DFT results

When an iron dopant on a gallium site in InGaZnO4 (IGZO) in P2/m (Ga and Zn ordered in rows, charge 0, spin 5/2, about Cs symmetry, nucleus: Fe with 5 O at 1.89 to 2.17 Å, part of the defect and with the most spin) is calculated with DD-PBE0 on HSE06 geometries (remark: transition-metal guests' couplings missed their lab check; the orbital term is left out, and may be large), the isotropic hyperfine constant a of iron-57 is -19.8 MHz and the b(⁵⁷Fe) in A∥ = a + 2b is 0.10 MHz.

We ran optB88-vdW//r²SCAN+rVV10 on the reaction O-H* + AlMe3 → O-AlMe2* + CH4 (AlMe3 = trimethylaluminium) at a full inhibitor layer of aniline (bound by aniline + OH* → C6H6N* + H2O; 4.5 per nm²) on amorphous Al2O3 film surface with an areal OH density of 7.2/nm² (simulation cell cross-section 1.11 nm²) (remark: not checked against measurements; one patch of a glass that a learned potential made; the slab has a lower form) and found that its TS energy relative to separated reactants is 0.58 eV, its E_a from the adsorbed state is 1.12 eV, its inhibitor-induced shift in transition-state energy (inhibited minus uninhibited surface, each at its best site) is 2.06 eV, its reaction energy from the separated reactants to the adsorbed products is -0.65 eV and its overall reaction energy, separated reactants to separated products is -2.25 eV.

We ran transition-state theory on RPBE with PBEsol's prefactor on a single Ru adatom at an A step (with a square microfacet), with Ti in every third site of its edge, of Ru(0001) (remark: the same calculation in r2SCAN+rVV10 missed its lab check on barriers; the adatom is metastable, as it's lower once it enters or rearranges the surface; the added element's arrangement is assumed) and found that its hop frequency per pathway on the terrace at 25 °C is 3.0 s⁻¹, its hop frequency per pathway on the terrace at 100 °C is 800 s⁻¹, its hop frequency per pathway on the terrace at 250 °C is 460000 s⁻¹ and its hop frequency per pathway on the terrace at 400 °C is 1.5e+07 s⁻¹.

When interstitial tantalum in baddeleyite-type hafnia (charge 0, spin 1/2, about C1 symmetry, nucleus: Hf with 7 O at 2.03 to 2.26 Å, 5.19 Å from the atom with the most spin) is calculated with r²SCAN on HSE06 geometries (remark: hardly checked against measurements for such a metal; the orbital term is left out, and may be large; the isotropic part lacks core polarization), the Hf-177 isotropic HFCC is 11.0 MHz and the axial hyperfine constant b of hafnium-177 with A∥ = a + 2b is 0.44 MHz.